Computed values

## WReS4 [P-6m2]
DFT (PBEsol) results
remark: doubtful: it includes the strain energy of another functional's geometry
ΔE_f: -0.63 eV/atom

## tetragonal Ba2ZrTiO6 [P4/mmm]
r2SCAN meta-GGA results
ΔE_f: -3.49 eV/atom

## HfSc3N4 [Pm-3m]
DFT (PBEsol) results
ΔE_f: -2.10 eV/atom

## monoclinic Sr3CoSi2O8 [C2/c]
PBE+U results
ΔE_f: -3.10 eV/atom

## tetragonal GeSc2S4 [I-4m2]
r2SCAN meta-GGA results
remark: doubtful: it includes the strain energy of another functional's geometry
ΔE_f: -1.56 eV/atom

## In3SbSeTe5 [Cm]
PET-OMAD-S (machine-learned potential) results
ΔE_f: -0.24 eV/atom

## MnPC [Pmm2]
revTPSS results
remark: doubtful: it includes the strain energy of another functional's geometry
ΔE_f: 0.49 eV/atom

## fluorite-type CoSi2
r2SCAN meta-GGA results
remark: doubtful: it includes the strain energy of another functional's geometry
ΔE_f: -0.42 eV/atom
observed: formation enthalpy = -24.6 kcal/mol, or -0.356 eV/atom (298 K)

## 2H-WTe2 [P63/mmc]
PET-MAD-S 1.6 (machine-learned potential) results
remark: doubtful: it includes the strain energy of another functional's geometry
ΔE_f: -0.07 eV/atom
observed: WTe2 (Pmn21): formation enthalpy = -38 kJ/mol (single crystal, 298.15 K, fluorine combustion calorimetry)

## rhombohedral Zn2Ge2N3Cl3 [R3]
PET-OMAD-S (machine-learned potential) results
ΔE_f: -0.34 eV/atom

## monoclinic HfPd2NiSi4 [Pm]
DFT (PBEsol) results
ΔE_f: -0.47 eV/atom

## rhombohedral Cs2TeCl3Br3 [R3m]
DFT (PBEsol) results
ΔE_f: -1.34 eV/atom

## orthorhombic Pr11Ni4In9 [Cmmm]
DFT (PBE) results
ΔE_f: -0.48 eV/atom

## monoclinic Nb3TiO8 [P2/m]
DFT (PBEsol) results
ΔE_f: -2.74 eV/atom

## orthorhombic MnSeO4 [Cmcm]
r2SCAN+rVV10 results
remark: doubtful: it includes the strain energy of another functional's geometry
ΔE_f: -1.26 eV/atom

## monoclinic CaZnO2 [C2/m]
DFT-LDA results
ΔE_f: -2.37 eV/atom

## rhombohedral Zn5Sn [R32]
DFT (PBEsol) results
remark: doubtful: it includes the strain energy of another functional's geometry
ΔE_f: 0.12 eV/atom

## orthorhombic SrIn2Al2 [Imm2]
DFT (PBE) results
ΔE_f: -0.22 eV/atom

## orthorhombic WVS4 [Cmmm]
DFT (PBE) results
ΔE_f: -0.58 eV/atom

## orthorhombic MgSiAs2O8 [Amm2]
DFT (PBEsol) results
ΔE_f: -1.71 eV/atom

## cubic ordered LiMg0.5Hg0.5 [Fm-3m]
MS2 results
ΔE_f: -0.30 eV/atom

## Sr2CrMoO8 [I-4m2]
MS2 results
remark: doubtful: it includes the strain energy of another functional's geometry
ΔE_f: -2.45 eV/atom

## tetragonal Sc2O2Te [I4/mmm]
vdW-DF-cx results
remark: doubtful: it includes the strain energy of another functional's geometry
ΔE_f: -2.90 eV/atom

## orthorhombic CoAuSn8 [C222]
DFT (PBEsol) results
ΔE_f: -0.13 eV/atom

## hexagonal Gd2Au2GaP [P-6m2]
r2SCAN meta-GGA results
remark: doubtful: it includes the strain energy of another functional's geometry
ΔE_f: -0.89 eV/atom

## L12 Zr3Al
DFT (PBEsol) results
ΔE_f: -0.32 eV/atom

## orthorhombic NiSi [Cmmm]
DFT (PBE) results
ΔE_f: -0.24 eV/atom
observed: NiSi (Pnma): formation enthalpy = -89.6 kJ/mol (298 K)

## Al2B4N3Sb3 [P3m1]
DFT-LDA results
remark: doubtful: it includes the strain energy of another functional's geometry
ΔE_f: 0.24 eV/atom

## tetragonal MnFePt6 [P4/mmm]
DFT-LDA results
remark: doubtful: it includes the strain energy of another functional's geometry
ΔE_f: -0.20 eV/atom

## BaRbFe4As4 [Cmmm], spins ferromagnetic
r2SCAN meta-GGA results
remark: doubtful: it includes the strain energy of another functional's geometry
ΔE_f: -0.35 eV/atom

## ReMoSe4, free-standing 2D crystal
DFT (PBEsol) results
ΔE_f: -0.42 eV/atom

## monoclinic MoReTe4 [Cm]
DFT-LDA results
ΔE_f: 0.02 eV/atom